Compound	Symmetry	Case	Functional	Remark	Result
rutile TiO2 with 1 Al for Ti and 1 F for O in 8 formula units	-	lowest arrangement found, (110) film clamped to the lattice of IrO2, space group Cm, the ideal rutile cell's axes a ≤ b	DFT (PBEsol)	the same calculation in PBEsol on the r2SCAN+rVV10 structure missed its lab check	ε∞,aa 6.42; high-frequency relative permittivity ε∞ in the b direction 6.42; c-axis electronic dielectric constant 6.63
stepped Si(001)-(2×1) with rebonded SB steps, H-terminated except at the reaction site	-	reaction PH3(g) → PH2* + H* (dissociative adsorption) at the two atoms of the upper terrace's last dimer (bare Si and bare Si), periodic surface cell, 4.73 nm²	r2SCAN+rVV10	-	TS distance between the P and Si atoms that become bonded 2.29 Å; TS distance between the H and Si atoms that become bonded 2.17 Å; transition-state interatomic distance of the P–H bond broken in the reaction 1.53 Å; lower bound on the TS imaginary frequency 871 cm^-1
an O vacancy with added NH near the interface of amorphous HfO2 on amorphous In2O3	-	0.6 Å into the amorphous In2O3 from interface 1	HISS	one site in one model; a metastable level in HSE06; the same calculation in HSE06 missed its lab check	trap energy ET − EV for the +1/0 transition, with respect to the a-In₂O₃ valence band 1.36 eV
dissociation of adsorbed CH₃CH₂C(C)O into adsorbed CH₃CHC(C)O and H on Ru(101̄5)	-	-	rev-vdW-DF2	not checked against measurements	surface reaction energy ΔE, each adsorbate in its own cell -0.37 eV
Bi_Ba at the 180° (100) domain wall in tetragonal BaTiO₃	-	a and b fixed to the SrTiO₃ lattice, q = +1, defect site (0, 0, 0) in the paraelectric reference cell, 65 Å² of wall per defect, wall kept planar as it moves	HSE06 on r2SCAN+rVV10 geometries	not checked against measurements; may not be converged with the cell's length	Eb of the pristine domain wall (same wall area) 0.413 eV
atomic F adsorbed on α-cristobalite SiO2(101) with 4.9 Cl per nm²	-	surface coverage 0.61 /nm²	r2SCAN+rVV10	at best metastable, as a reacted form is lower in r2SCAN+rVV10	net charge of the adsorbed species by Bader partitioning -0.36 e; adsorbate-induced shift of the vacuum level 0.06 eV; absolute Hirshfeld spin moment of the adsorbate 0.61 Bohr magnetons
C	Fd-3m	interstitial Zn, charge +2, no free-carrier scattering, 1e20 defects/cm³	PBEsol (partly with r2SCAN force constants) + T-matrix and Boltzmann transport	the same calculation in r2SCAN missed its lab check on dopants that give free carriers; may not be converged in the phonon mesh; from a small supercell, whose images affect the defect strongly	phonon thermal conductivity kph at 300 K for a Casimir length of 20 nm 54.9 W/m·K; phonon thermal conductivity kph at 300 K for a Casimir length of 100 nm 120 W/m·K; phonon thermal conductivity kph at 300 K for a Casimir length of 1000 nm 185 W/m·K
gaseous MoH(CO)4⁻	-	singlet, anion of: tetracarbonylhydridomolybdenum	ωB97X-D3(BJ)	-	zero-point vibrational energy (ZPVE) 1.034 eV
amorphous gallium zinc oxide with an atomic Ga:Zn ratio of 2:1	-	O atom (neighbours Ga at 1.83 Å (which has 4 O), Ga at 1.83 Å (3 O), Zn at 2.06 Å (5 O); 3.17 Å from the defect) at an O vacancy (charge +1; the missing O was bonded to 3 Ga; nearest metals Ga at 1.9 Å, Ga at 2.1 Å, Ga at 2.4 Å, Ga at 2.8 Å and Zn at 3.1 Å)	LAK on r2SCAN geometries	a learned potential made the glass; this form is never the stable one in HSE06	s-orbital spin population in the atom's PAW sphere 0.005 electrons; on-site p spin magnetisation within the PAW radius 0.051 electrons
a-TiO₂ with an OH site density of 4.1 sites/nm²	-	reaction [C4H9S]* + Hf(NMe2)4 → NMe2* + [C4H9S]Hf(NMe2)3 (Hf(NMe2)4 = tetrakis(dimethylamido)hafnium) at a full inhibitor layer of butanethiol (bound by BuSH + OH* → C4H9S* + H2O; 2.7 per nm²), cell footprint 1.46 nm², gas pressure set to 10 Pa	transition-state theory on HSE06-D3(BJ)//r2SCAN+rVV10	not checked against measurements; no saddle was found; one patch of a glass that a learned potential made; the adsorbed product is only the whole precursor, with a bridging ligand; the products lie above the transition state; with estimated vibrations	log10 of the net turnover frequency in s⁻¹ at 150 °C, neglecting competing reactions -3.0; log10 of the net turnover frequency in s⁻¹ at 250 °C, neglecting competing reactions 0.9; log10 of the net turnover frequency in s⁻¹ at 350 °C, neglecting competing reactions 1.3
an O vacancy near the interface of amorphous Al2O3 on amorphous InGaZnO4	-	2.5 Å into the amorphous InGaZnO4 from interface 2, at a site bonded to 1 Ga + 2 In + 1 Zn	HSE06 hybrid DFT	one site in one model; one charge is only metastable; the glass itself may hold the carrier; a nearby site is lower; a lower state of another sort isn't counted; a lower structure may be missing; this method missed its lab check; includes rebonding	unrelaxed trap level (+1 → +2, initial-state geometry) above the valence band top of amorphous InGaZnO₄ 0.87 eV; E_rel (q: +1 → +2, after the vertical transition) 2.37 eV; mass-weighted distortion ΔQ (+2/+1) 23.1 amu^½ Å
4H-silicon carbide	P6₃mc	V_C-Hᵢ complex, 4H polytype, charge +3, on the C site with 4 Si at 1.89 Å, atom: C with 4 Si at 1.82 to 1.94 Å, 3.1 Å from the defect	r2SCAN meta-GGA	the vacancy's electrons may be shared out unevenly	ground-state Bader charge of C -2.69 e; defect-induced change in the Bader charge on carbon 0.04 e